DFT results

DFT (r2SCAN) predicts that EuSbF₈ (space group P2₁/m) has a convex hull distance ΔE_hull of 0.0 meV atom⁻¹, a cohesion energy of 4.23 eV/atom, a density of 5.00 g/cc and a formation energy with SOC of -3.055 eV/atom.

DFT (r2SCAN) predicts that Nb₂BN (space group Cmcm) has a shear modulus μ of 187 GPa, an E of 465 GPa, a Poisson coefficient of 0.24, a density of 7.92 g/cc, a bulk modulus of 299 GPa and a universal elastic anisotropy (AU) of 0.18. Experiment gives it a density of 7.85 g/cm³ (orthorhombic, powder, X-ray density, nitrogen-deficient Nb2BN(1-x), X-ray diffraction).

DFT (r2SCAN) gives the 193Ir Mössbauer resonance in LaIrZn (space group Pnma) a mean isomer shift δ with respect to metallic iridium of 1.78 mm/s.

DFT (r2SCAN) predicts that Sc₃AuGa₃ (space group Imm2) has a volume of 19.0 Å³/atom.

DFT (r2SCAN) gives La₃Ni₂Rh₇ (space group R-3m) an interband imaginary permittivity ε″ at 3 eV of 17 and an interband imaginary permittivity ε″ at 5 eV of 8.2.

r²SCAN shifted to the HSE06 gap predicts that KAsBrF₃ (space group P-1) has a zero-frequency electronic refractive index of 1.72, an electronic part of the relative permittivity (εel) of 2.95, a refractive index at a wavelength of 589 nm of 1.76, a double refraction at long wavelengths of 0.182, a birefringence value (Δn) at λ = 589 nm of 0.212 and a V-number of 26.

r²SCAN+rVV10 predicts that NdTbBr₅ (space group P2₁/m) has a volume of 29.6 Å³/atom.

DFT (r2SCAN) predicts that ordered Hf₀.₅Zr₀.₅Al₃ (space group I4mm) has an enthalpy of formation of -0.48 eV/atom.

DFT (r2SCAN) predicts that Sc2PdO (space group C2/m) has an ωp of 2.78 eV, a Fermi-surface rms average of vF of 3.09 ×10⁵ m/s, a ρλ of 22.0 ×10⁻¹⁶ Ω m², a lowest Drude plasma frequency of 1.95 eV, a maximum Drude plasma frequency of 3.45 eV and a resistivity scaling figure of merit ρλ for the best axis of 16.5 ×10⁻¹⁶ Ω m².

r²SCAN+rVV10 predicts that C₈H₁₂FNO₄S (space group P-1) has a ratio of bulk to shear moduli (K/G) of 2.47, a P-wave velocity VP of 3.56 km/s, a shear wave velocity of 1.83 km/s, an average sound velocity of 2.05 km/s, a Debye temperature of 295 K and a glass limit of κ_lat of 0.94 W/m·K.

DFT (r2SCAN) predicts that VNi₃Pd₂ (space group Cmmm) has an average Bader charge of V of 1.23 e, an average Bader charge of Ni of -0.09 e and an average Bader charge of Pd of -0.48 e.

DFT (r2SCAN) predicts that CaPtV₂O₈ (space group P-3m1) has a hydrostatic pressure coefficient of the energy gap of 9.3 meV/GPa, a computed band gap volume deformation potential of -0.85 eV, a computed volume deformation potential of the minimum direct band gap of -0.79 eV and a bulk modulus of 91.4 GPa.

DFT (r2SCAN) predicts that Y₃Sc₇ (space group C2/m) has an elastic stiffness constant C44 of 41.0 GPa, an elastic stiffness constant C55 of 20.9 GPa, an elastic stiffness constant C66 of 36.1 GPa, an elastic stiffness constant C15 of 9.2 GPa, an elastic stiffness constant C25 of 6.1 GPa and an elastic stiffness constant C35 of -12.6 GPa.

r²SCAN shifted to the HSE06 gap gives AgBiMo₄O₁₄ (space group I4) a zero-frequency electronic refractive index of 2.04, an electronic part of the relative permittivity (εel) of 4.17, a refractive index at a wavelength of 589 nm of 2.10, a double refraction at long wavelengths of 0.028, a birefringence value (Δn) at λ = 589 nm of 0.029 and a V-number of 24.

DFT (r2SCAN) gives ordered K₀.₅Na₁.₅AgAs (space group Pm) a mh* (∥ b) of 0.51 m_e, a valence-band hole effective mass at an angle of 11° to c of 1.1 m_e and a hole effective mass at 11° from the normal to the bc plane of 2.0 m_e.

DFT (r2SCAN) predicts that Sr₃Zn₄ (space group Immm) has a density of states at the Fermi energy of 0.90 per eV per atom.

DFT (r2SCAN) gives La₂RuRh₃ (space group P6₃/mmc) an unscreened Drude plasma energy of 3.11 eV, a minimum unscreened plasma energy over polarizations of 2.25 eV, a lowest bulk plasmon energy of 10.51 eV, a percentage of solar radiation absorbed by an opaque slab of 37 %, a visible light transmittance of a 10 nm film of 14 % and a spectral extent of optical hyperbolicity of 0.00 eV.

r²SCAN+U shifted to the HSE06 gap predicts that Ba₂CoGe₂O₇ (space group P-42₁m) has a RI at 589 nm (polarization ⊥ c) of 1.78 and a refractive index along the c axis at 589 nm of 1.81.

DFT (r2SCAN) predicts that Hf₆TiIn (space group P4/mmm) has a number of 5d electrons per hafnium atom in filled states of 3.1, a mean energy of the filled hafnium 5d states measured from the Fermi level of -1.55 eV, a number of 3d electrons per titanium atom in filled states of 2.7, a mean energy of the filled titanium 3d states measured from the Fermi level of -1.24 eV, a number of 5s electrons per indium atom in filled states of 1.1 and a mean energy of the filled indium 5s states measured from the Fermi level of -6.45 eV.

DFT (r2SCAN) gives barium tellurate (BaTeO₄) (space group I4₁/a) an avg. Bader vol. (Ba) of 23.9 Å³, an avg. Bader vol. (Te) of 11.6 Å³ and an avg. Bader vol. (O) of 16.7 Å³.

DFT (r2SCAN) gives VPd₆In (space group P4/mmm) a bulk modulus B0 of 171 GPa.

DFT (r2SCAN) predicts that HfPtGa₂ (space group Cmcm) has a real part of the dielectric function at 633 nm of 2.0 and an ε2 at 633 nm of 22.

DFT (r2SCAN) predicts that Zr4ZnGaN2 (space group P-6m2) has an absolute value of eQV_zz/h at the gallium nucleus of 67.8 MHz, a frequency of the uppermost Ga NQR line of 33.9 MHz, an EFG Vzz (N) of -0.28 ×10²¹ V/m², a nitrogen electric field gradient (EFG) asymmetry parameter of 0.00, an absolute value of eQV_zz/h at the nitrogen nucleus of 0.137 MHz and a frequency of the uppermost N NQR line of 0.103 MHz.

r²SCAN+U gives Ba₂MnB₆O₁₂ (space group R-3) an elastic stiffness constant C15 of 3.6 GPa.